Computed values

Al₇BN₈ (Cm, no. 8), Cr replacing Al, site 4b at 0.34 0.24 0.17 by HSE → E(+3/+2) - E_VBM 0.23 eV, E_CBM - E(+3/+2) 4.83 eV, E(+2/+1) - E_VBM 1.00 eV, E_CBM - E(+2/+1) 4.06 eV, E(+1/0) - E_VBM 2.15 eV, E_CBM - E(+1/0) 2.91 eV
icosahedral boron arsenide (AsB₆), As vacancy by r2SCAN with HSE06 band edges → E(+1/0) - E_VBM 1.61 eV, E_CBM - E(+1/0) 1.79 eV, E(0/−1) - E_VBM 2.67 eV, E_CBM - E(0/−1) 0.73 eV, E(−1/−2) - E_VBM 2.96 eV, E_CBM - E(−1/−2) 0.45 eV
BiIrS (P2₁3, no. 198), Cl replacing S by HSE (remark: further charges may be stable) → E(+1/0) - E_VBM 1.39 eV, E_CBM - E(+1/0) 0.01 eV
mazorite (Ba₃O₈P₂), interstitial O by DD-RSH-CAM → E(−1/−2) - E_VBM 5.69 eV, E_CBM - E(−1/−2) 3.36 eV
chalcopyrite In₀.₅Ga₀.₅P, H interstitial by HSE → E(+1/−1) - E_VBM 1.37 eV, E_CBM - E(+1/−1) 0.60 eV
HfSiO4 (I41/amd), La on Hf's site next to P on Si's site by r²SCAN (remark: La_Hf–P_Si(-4) has rearranged away from the named sites; some electrons of La_Hf–P_Si(-4) may be the host's own; La_Hf–P_Si(-4) may not be converged) → E(−2/−4) - E_VBM 5.89 eV
ordered In₁.₅Al₀.₅O₃ (R-3, no. 148), In vacancy by r2SCAN with HSE06 band edges → E(−2/−3) - E_VBM 2.17 eV, E_CBM - E(−2/−3) 1.17 eV
TeZn, pair made of a Te vacancy and the H interstitial by r²SCAN (remark: the host may rearrange around v_Te–H_i(-1); v_Te–H_i can rearrange into a lower defect) → E(+1/−1) - E_VBM 1.11 eV
4H-CSi, pair made of Sc replacing Si and a C vacancy by HSE → E(+1/0) - E_VBM 1.53 eV, E_CBM - E(+1/0) 1.61 eV, E(0/−1) - E_VBM 2.03 eV, E_CBM - E(0/−1) 1.11 eV, E(−1/−2) - E_VBM 2.70 eV, E_CBM - E(−1/−2) 0.44 eV
ordered Mg₀.₈Cd₀.₂S (I-4m2, no. 119), S vacancy, site 4f at 0 0.5 0.05 by HSE → E(+2/0) - E_VBM 1.76 eV, E_CBM - E(+2/0) 1.97 eV
BeHg₄Se₅ (I-4, no. 82), antisite Se on the Hg sublattice by HSE (remark: further charges may be stable) → E(+2/+1) - E_VBM 0.17 eV, E_CBM - E(+2/+1) 0.45 eV, E(+1/0) - E_VBM 0.19 eV, E_CBM - E(+1/0) 0.43 eV
2H-Te₂W, Sb replacing Te by r2SCAN+rVV10 with HSE06 band edges → E(0/−1) - E_VBM 0.09 eV, E_CBM - E(0/−1) 1.15 eV
B₂₁CsNa₈O₃₆ (I-4, no. 82), O vacancy, site 8g at 0.1 0.79 0.96 by DD-RSH-CAM (remark: further charges may be stable) → E(+2/0) - E_VBM 6.33 eV, E_CBM - E(+2/0) 3.31 eV
spinel In₂MgS₄, antisite In on the Mg sublattice by DD-RSH-CAM → E(+1/−1) - E_VBM 2.88 eV, E_CBM - E(+1/−1) 0.44 eV
BaBe2Si2O7 (Pmn21), Li on Be's site by HSE (remark: further charges may be stable) → E(+1/−1) - E_VBM 1.03 eV, E_CBM - E(+1/−1) 6.61 eV
AlCuGeS₄ (I-4, no. 82), H interstitial by r2SCAN with HSE06 band edges → E(+1/−1) - E_VBM 1.91 eV, E_CBM - E(+1/−1) 1.06 eV
AlO₄Ta (Pbcn, no. 60), Ti replacing Ta by HSE (remark: further charges may be stable) → E(+1/0) - E_VBM 0.04 eV, E_CBM - E(+1/0) 4.92 eV, E(0/−1) - E_VBM 0.87 eV, E_CBM - E(0/−1) 4.09 eV, E(−1/−2) - E_VBM 4.29 eV, E_CBM - E(−1/−2) 0.67 eV
spinel O₄Sc₂Zn, antisite Zn on the Sc sublattice by DD-RSH-CAM (remark: further charges may be stable) → E(+1/−1) - E_VBM 1.33 eV, E_CBM - E(+1/−1) 5.08 eV
GeO₁₄Ti₃Y₄ (R-3m, no. 166), Nb replacing Ti by HSE → E(+1/0) - E_VBM 3.67 eV, E_CBM - E(+1/0) 0.83 eV, E(0/−1) - E_VBM 4.00 eV, E_CBM - E(0/−1) 0.49 eV
BaGa2Si2O8 (C2/c), interstitial H by HSE → E(+1/−1) - E_VBM 4.51 eV, E_CBM - E(+1/−1) 1.49 eV
wurtzite AsIn, interstitial In by HSE (remark: further charges may be stable) → E(+1/0) - E_VBM 0.47 eV, E_CBM - E(+1/0) 0.00 eV
SrNb2O6 (P21/c), Nb on Sr's site by HSE (remark: further charges may be stable) → E(+3/+2) - E_VBM 3.14 eV, E_CBM - E(+3/+2) 1.39 eV, E(+2/+1) - E_VBM 3.92 eV, E_CBM - E(+2/+1) 0.61 eV
CuInSe₃Zr (Cmcm, no. 63), Se vacancy, site 8f at 0 0.37 0.05 by r2SCAN with HSE06 band edges (remark: further charges may be stable) → E(+2/0) - E_VBM 0.47 eV, E_CBM - E(+2/0) 0.32 eV
LiMg2InSe4 (Pmn21), Li on Mg's site by r2SCAN+rVV10 with HSE06 band edges → E(0/−1) - E_VBM 0.83 eV, E_CBM - E(0/−1) 2.28 eV
GeN₆Sr₇ (Pbcn, no. 60), La replacing Sr, site 8d at 0.2 0.39 0.12 by r2SCAN with HSE06 band edges → E(+1/0) - E_VBM 2.14 eV, E_CBM - E(+1/0) 0.01 eV
B8 BaO, O vacancy by DD-RSH-CAM (remark: further charges may be stable) → E(+2/+1) - E_VBM 2.89 eV, E_CBM - E(+2/+1) 2.05 eV, E(+1/0) - E_VBM 4.13 eV, E_CBM - E(+1/0) 0.81 eV
B₆O₁₈RhSr₆Y (R-3, no. 148), Rh vacancy by HSE → E(−2/−3) - E_VBM 0.94 eV, E_CBM - E(−2/−3) 3.45 eV
BaCu2O2 (I41/amd), interstitial H by r2SCAN with HSE06 band edges → E(+1/0) - E_VBM 1.72 eV, E_CBM - E(+1/0) 0.86 eV, E(0/−1) - E_VBM 1.94 eV, E_CBM - E(0/−1) 0.65 eV
I₆Li₂O₁₈Pt (P3, no. 143), antisite Pt on the Li sublattice, site 1b at 1/3 2/3 0.45 by r2SCAN with HSE06 band edges (remark: further charges may be stable) → E(+3/+2) - E_VBM 1.43 eV, E_CBM - E(+3/+2) 2.10 eV, E(+2/+1) - E_VBM 1.56 eV, E_CBM - E(+2/+1) 1.98 eV
zinc-blende InP (F-43m), C on P's site next to C on P's site by HSE (remark: at or just beyond a band edge in HSE06) → E(+4/+2) - E_VBM -0.08 eV, E_CBM - E(+4/+2) 1.43 eV
AsCdPSi (Cc, no. 9), Cd vacancy by DD-RSH-CAM (remark: further charges may be stable) → E(+3/+2) - E_VBM 0.07 eV, E_CBM - E(+3/+2) 1.77 eV, E(+2/−1) - E_VBM 0.15 eV, E_CBM - E(+2/−1) 1.69 eV, E(−1/−2) - E_VBM 0.46 eV, E_CBM - E(−1/−2) 1.38 eV
β-CdP₂ (P4₃2₁2, no. 96), Cd vacancy by r2SCAN with HSE06 band edges (remark: further charges may be stable) → E(−1/−2) - E_VBM 0.84 eV, E_CBM - E(−1/−2) 1.30 eV